First-principles data

* InNb2O6 [P42/mnm], (110) surface: r²SCAN surface energy γ 0.41 J/m2
* MgAlSiAs3 [C2221], (301) surface: r²SCAN surface energy γ 0.80 J/m2
* Na4Li2O [P-3m1], (0001) surface: r²SCAN (remark: perhaps lowered by a distortion) surface energy γ 0.24 J/m2
* ZnAg2SiTe4(100) slab [I-4, #82]: r²SCAN (remark: perhaps lowered by a distortion) surface energy γ 0.35 J/m2
* Th4Sm2LaN7(01-18) slab [R-3m, #166]: r²SCAN surface energy γ 1.26 J/m2
* Cs5TlSc2B4O12(101) slab [P1, #1]: r²SCAN surface energy γ 0.25 J/m2
* IrBaSi3(110) slab [I4mm, #107]: r²SCAN surface energy γ 0.95 J/m2
* Sc2S3(10-10) slab [P63/m, #176]: r²SCAN surface energy γ 0.44 J/m2
* Zn12Cu3Ca2Li2(0001) slab [R-3m, #166]: r²SCAN surface energy γ 1.10 J/m2
* BeYSi2(131) slab [Cmcm, #63]: r²SCAN+rVV10 surface energy γ 0.95 J/m2
* WYN3(110) slab [C2/c, #15]: r²SCAN (remark: perhaps lowered by a distortion) surface energy γ 1.36 J/m2
* ReSi(11-22) slab [P-6m2, #187]: r²SCAN surface energy γ 2.57 J/m2
* VTlCl6(103) slab [C2/c, #15]: r²SCAN+rVV10 surface energy γ 0.24 J/m2
* CoWZr(100) slab [Imma, #74]: r²SCAN surface energy γ 2.72 J/m2
* MgCuAgGeTe4(102) slab [I-4, #82]: r²SCAN+rVV10 surface energy γ 0.50 J/m2
* Ag2HgGeTe3S [Cm], (001) surface: r²SCAN+rVV10 surface energy γ 0.36 J/m2
* PbSe2(213) slab [I4/mcm, #140]: r²SCAN+rVV10 surface energy γ 0.47 J/m2
* Ni3PdSi4 [Pm], (11-1) surface, no spin: r²SCAN surface energy γ 1.64 J/m2
* antiperovskite Ca3SnO [Pm-3m], (110) surface: r²SCAN surface energy γ 0.95 J/m2
* K3Cu5Se5 [C2221], (100) surface: r²SCAN+rVV10 surface energy γ 0.29 J/m2
* AuLuO2(01-12) slab [R-3m, #166]: r²SCAN surface energy γ 0.81 J/m2
* AlB2-type TiB2 [P6/mmm], (11-22) surface: r²SCAN surface energy γ 3.43 J/m2
* Ni3Ge(30-31) slab [P63/mmc, #194], no spin: r²SCAN surface energy γ 1.91 J/m2
* Hf3TiNi4Ge4 [P-43m], (221) surface, no spin: r²SCAN (remark: may be polar) surface energy γ 2.35 J/m2